First-principles data

W2CoRuCu3Ni (C2/m, No. 12) was studied in AM05 (remark: doubtful: it includes the strain energy of another functional's geometry), where its energy of mixing from W2Ru2Cu3Ni and W2Co2Cu3Ni in the Fmmm structure equals 13.71 meV/atom.